First-principles data

## BeAl2ThN4 (space group I-42m)
r2SCAN results
modulus of rigidity: 48 GPa
elastic modulus: 129 GPa

## LiPt<sub>5</sub>Cu<sub>3</sub> intermetallic (space group P-3m1)
PBEsol results
modulus of rigidity: 85 GPa
elastic modulus: 226 GPa

## PbMgTeO<sub>6</sub> (space group P321)
r2SCAN results
modulus of rigidity: 72 GPa
elastic modulus: 184 GPa

## pyrite-type GeN<sub>2</sub>
r2SCAN results
modulus of rigidity: 250 GPa
elastic modulus: 574 GPa